BEEF-vdW run on MgSc2SiO6 [R-3, No. 148] (remark: doubtful) finished: hole conductivity effective mass (directional harmonic mean) = 2.594 mₑ
r²SCAN run on AgFe2IO6 [R3] (remark: doubtful) finished: hole conductivity effective mass (directional harmonic mean) = 2.370 mₑ
LDA run on CdZn3SSe3 [Cm, No. 8] finished: hole conductivity effective mass (directional harmonic mean) = 0.247 mₑ
r²SCAN run on InB2N2P [I-4m2, No. 119] (remark: doubtful: the gap is so narrow that the bands may be inverted) finished: hole conductivity effective mass (directional harmonic mean) = 0.256 mₑ
MGGAC run on MgSc2GeO6 [R3] (remark: doubtful) finished: hole conductivity effective mass (directional harmonic mean) = 2.398 mₑ
MGGAC run on CdAlSbSe [R3m, No. 160] finished: hole conductivity effective mass (directional harmonic mean) = 0.291 mₑ
PBEsol run on RbPN2 [Fd-3m] (remark: doubtful) finished: hole conductivity effective mass (directional harmonic mean) = 0.700 mₑ
r²SCAN run on MgSn2P2 [Cmc21] finished: hole conductivity effective mass (directional harmonic mean) = 0.303 mₑ, VRH shear modulus G = 20.08 GPa, Hill-averaged Young's modulus = 49.45 GPa, VRH Poisson's ratio = 0.231, polycrystalline longitudinal sound velocity = 3.662 km/s